DFT results

r2SCAN meta-GGA gives ordered Ag2Te0.5Se0.5 in C2/c, monoclinic a reflectance at 450 nm of 40 %, a reflectance at 550 nm of 38 %, a reflectance at 633 nm of 37 % and a reflectance at 650 nm of 37 %.